Calculated properties

According to r²SCAN-D4//ωB97X-D3(BJ), the gas-phase dissociative ionization e⁻ + Y(NEtMe)2(OH) → Y(NEtMe)(OH) + NEtMe⁺ (rearranged) + 2 e⁻ (remark: not checked against measurements) has a thermochemical threshold energy at 0 K of 8.60 eV.
At the CCSD(T)//ωB97X-D3(BJ) level, the gas-phase dissociative electron attachment e⁻ + nacnac → CH3NC(CH3)CHCCH3⁻ + NMe (parent molecule: the neutral radical of the N,N'-dimethyl-2,4-pentanediiminato ligand) (remark: not checked against measurements) shows a thermochemical threshold energy at 0 K of 2.84 eV.
At the r²SCAN-D4//ωB97X-D3(BJ) level, the gas-phase dissociative electron attachment e⁻ + SbH(NEtMe)2 → SbH(NEtMe) + NEtMe⁻ (remark: not checked against measurements) shows a thermochemical threshold energy at 0 K of 1.35 eV.
At the CCSD(T)//ωB97X-D3(BJ) level, the gas-phase dissociative electron attachment e⁻ + Ge(OH)(Me-amd) → Ge(OH) + Me-amd⁻ (Me-amd: N,N'-dimethylacetamidinato) (remark: not checked against measurements) shows a thermochemical threshold energy at 0 K of 1.97 eV.
At the PBE0-D3(BJ)//ωB97X-D3(BJ) level, the formation of the CO⁺/Cr(C2H4)(CO)3⁻ ion pair in electron collisions with free Cr(C2H4)(CO)4 molecules (remark: not checked against measurements; the double hybrid and the other functionals disagree) shows a thermochemical threshold energy at 0 K of 14.03 eV.
At the r²SCAN-D4//ωB97X-D3(BJ) level, the gas-phase dissociative ionization e⁻ + MnCp(CO)2(CNMe) → MnCp(CO)(CNMe)⁺ + CO + 2 e⁻ (CNMe: methyl isocyanide) (remark: a ground state's spin is unsure) shows a thermochemical threshold energy at 0 K of 8.98 eV.
At the B2GP-PLYP-D3(BJ)//ωB97X-D3(BJ) level, the gas-phase dissociative electron attachment e⁻ + CoCp(C4H6) → Co(C4H6) + Cp⁻ (ligand: butadiene) (remark: not checked against measurements; the double hybrid and the other functionals disagree; a ground state's spin is unsure) shows a thermochemical threshold energy at 0 K of 3.62 eV.
At the B2GP-PLYP-D3(BJ)//ωB97X-D3(BJ) level, the gas-phase dissociative ionization e⁻ + MnCp(CO)2(PF3) → Mn(CO)2(PF3)⁺ + Cp + 2 e⁻ (remark: not checked against measurements; the double hybrid and the other functionals disagree) shows a thermochemical threshold energy at 0 K of 13.03 eV.
According to PBE0-D3(BJ)//ωB97X-D3(BJ), the gas-phase dissociative electron attachment e⁻ + CrCp(CO)(NO) → CrCp(CO) + NO⁻ (remark: not checked against measurements) has a thermochemical threshold energy at 0 K of 1.76 eV.
According to ωB97M-V//ωB97X-D3(BJ), the gas-phase ion-pair formation e⁻ + SnH(NMe2)2 → SnH(NMe2)⁻ + NMe2⁺ (rearranged) + e⁻ (remark: not checked against measurements) has a thermochemical threshold energy at 0 K of 6.12 eV.
At the r²SCAN-D4//ωB97X-D3(BJ) level, the gas-phase dissociative electron attachment e⁻ + Si(allyl)Cl3 → Si(allyl)Cl2⁻ + Cl (remark: not checked against measurements) shows a thermochemical threshold energy at 0 K of 2.47 eV.
According to ωB97M-V//ωB97X-D3(BJ), the gas-phase dissociative ionization e⁻ + Mo(NMe2)4 → Mo(NMe2)3 + NMe2⁺ (rearranged) + 2 e⁻ (remark: not checked against measurements) has a thermochemical threshold energy at 0 K of 8.72 eV.
According to ωB97M-V//ωB97X-D3(BJ), electron-attachment-induced CF3 loss from gas-phase Mn(CF3)(CO)5 giving Mn(CO)5⁻ (remark: not checked against measurements; far from the other functionals; the double hybrid and the other functionals disagree) has a thermochemical threshold energy at 0 K of 0.45 eV.
According to ωB97M-V//ωB97X-D3(BJ), the gas-phase dissociative electron attachment e⁻ + Hf(OMe)3(OSiMe3) → Hf(OMe)2(OSiMe3) + OCH3⁻ (remark: not checked against measurements) has a thermochemical threshold energy at 0 K of 3.68 eV.
At the ωB97M-V//ωB97X-D3(BJ) level, the gas-phase dissociative ionization e⁻ + V(O)Et3 → V(O)Et2 + C2H5⁺ + 2 e⁻ (remark: not checked against measurements) shows a thermochemical threshold energy at 0 K of 9.92 eV.
At the B2GP-PLYP-D3(BJ)//ωB97X-D3(BJ) level, the gas-phase dissociative ionization e⁻ + Pd(OH)(dmap) → Pd(dmap)⁺ + OH + 2 e⁻ (dmap: 1-dimethylamino-2-propoxo) (remark: not checked against measurements) shows a thermochemical threshold energy at 0 K of 9.55 eV.
According to PBE0-D3(BJ)//ωB97X-D3(BJ), the gas-phase dissociative ionization e⁻ + MgCl(NEtMe) → MgCl + NEtMe⁺ (rearranged) + 2 e⁻ (remark: not checked against measurements) has a thermochemical threshold energy at 0 K of 8.00 eV.
According to r²SCAN-D4//ωB97X-D3(BJ), the gas-phase dissociative electron attachment e⁻ + MgCp(OSiMe3) → Mg(OSiMe3)⁻ + Cp (remark: not checked against measurements) has a thermochemical threshold energy at 0 K of 2.13 eV.
At the CCSD(T)//ωB97X-D3(BJ) level, the gas-phase ion-pair formation e⁻ + SeMePh → SePh⁻ + CH3⁺ + e⁻ (remark: not checked against measurements) shows a thermochemical threshold energy at 0 K of 10.07 eV.
According to B2GP-PLYP-D3(BJ)//ωB97X-D3(BJ), the gas-phase dissociative electron attachment e⁻ + MgCp(iPr) → MgCp + iPr⁻ (remark: not checked against measurements) has a thermochemical threshold energy at 0 K of 2.51 eV.
At the CCSD(T)//ωB97X-D3(BJ) level, the gas-phase dissociative ionization e⁻ + Ni(EtCp)H → NiH⁺ + EtCp + 2 e⁻ (remark: not checked against measurements) shows a thermochemical threshold energy at 0 K of 11.74 eV.
According to PBE0-D3(BJ)//ωB97X-D3(BJ), the gas-phase dissociative ionization e⁻ + MnCp(CO)(NH3) → Mn(CO)(NH3) + Cp⁺ + 2 e⁻ (remark: not checked against measurements; a ground state's spin is unsure) has a thermochemical threshold energy at 0 K of 11.53 eV.
At the ωB97M-V//ωB97X-D3(BJ) level, the gas-phase dissociative ionization e⁻ + Co(EtCp)F → Co(EtCp)⁺ + F + 2 e⁻ (remark: not checked against measurements) shows a thermochemical threshold energy at 0 K of 11.91 eV.
At the PBE0-D3(BJ)//ωB97X-D3(BJ) level, the gas-phase dissociative electron attachment e⁻ + SbH2(OtBu) → SbH2⁻ + OtBu (remark: not checked against measurements) shows a thermochemical threshold energy at 0 K of 1.29 eV.